Calculated properties

TASK gives Ba2Nb5O9 [P4/mmm] a density of states within about 0.4 eV of the Fermi level of 0.150 states/eV per atom.
r²SCAN+rVV10 gives a v_Ta⁰ center in TaCoSi [Pnma] (24-atom simulation cell) a density of states within about 0.4 eV of the Fermi level of 0.571 states/eV per atom.
r2SCAN predicts that Mo2Ru3Ni(11-20) [P-6m2] (slab thickness = 6.8 Å) has a net moment of 0.13 μB per atom.
SCAN+rVV10 gives a S_As center in CuGa3As2Se2 [P-4m2] (substituted fraction x = 1/8) (remark: doubtful: it includes the strain energy of another functional's geometry) a substitution energy of 0.30 eV.